DFT results

crystal  system  functional  remark  result
amorphous InGaZnO4 of low density (4.75 g/cm³)  Zn atom (bonded to 4 O; 3.12 Å from the defect) at an O vacancy (charge +2; the missing O was bonded to 1 In and 3 Zn; nearest metals In at 2.0 Å, Zn at 2.0 Å, Zn at 2.3 Å, Zn at 3.1 Å and Zn at 3.2 Å)  LAK on r²SCAN geometries  such values missed their lab check; a learned potential made the glass  ⁶⁷Zn C_Q 8.0 MHz
beta-Si3N4  sulfur on the nitrogen site (S_N), charge -2, spin 1/2, on the N site with 3 Si at a mean 1.74 Å, about C1 symmetry, nucleus: Si with 3 N at 1.79 to 1.80 Å and 1 S at 2.21 Å, with the most spin  r²SCAN on HSE06 geometries  this charge is never the stable one  spin density integrated over the atom's Voronoi cell 0.349 electrons
Zn_5 on clean monoclinic HfO2(-111)  lowest form found, unreacted with the surface  rev-vdW-DF2  the same calculation in r2SCAN+rVV10 missed its lab check  binding energy per atom relative to isolated adatoms (positive = bound) 0.18 eV; detachment energy of one atom to an isolated adatom 0.36 eV; E_form per atom (vs. bulk metal) 0.67 eV; binding energy per atom relative to free atoms (positive = bound) 0.44 eV; energy to split into supported clusters of 3 and 2 atoms 0.53 eV
gas-phase adduct of ZnCl2 with H2O2 preceding protonolysis to Zn(OOH)Cl and HCl  singlet  ωB97X-D3(BJ)  -  ΔS with respect to the free reactants at 298 K and 1 bar -124.6 J/(mol K); q_Hirshfeld (first reactant fragment) -0.10 e
protonation of adsorbed acac by CH3OH* to form Hacac* and CH3O* on Pt(111)  Hacac: acetylacetone (enol), acac: acetylacetonate  r²SCAN+rVV10//rev-vdW-DF2  the same calculation in rev-vdW-DF2 missed its lab check  barrier height from the separately adsorbed reactants 0.24 eV
fluorine-on-oxygen substitutional defect in amorphous indium-gallium-zinc oxide (In:Ga:Zn molar ratio of 2:1:2)  at an O site originally bonded to Zn at 1.93 Å, Zn at 1.93 Å, In at 2.16 Å, In at 2.22 Å  HSE  a learned potential made the glass; not checked against measurements; one site in one model; includes a lasting rearrangement of the glass  E_CBM - E(+1/−1) -0.90 eV
gas-phase reaction Ta(CH3O)5 → TaH(CH3O)4 + HCHO  -  ωB97M-V//PBE0-D3(BJ)  not checked against measurements  ΔH_rxn at 298 K 213.0 kJ/mol
O vacancy in the near-interface region of crystalline monoclinic HfO2(001) on amorphous SiO2  1.5 Å into the monoclinic HfO2 from interface 1, total charge 0, reaction: the O vacancy + H2 → 2 H on its cations  r²SCAN+rVV10  one path at one site in one model; the H2 is bound to the site; a doubtful saddle; no saddle lies above both ends; not checked against measurements  reverse barrier 1.35 eV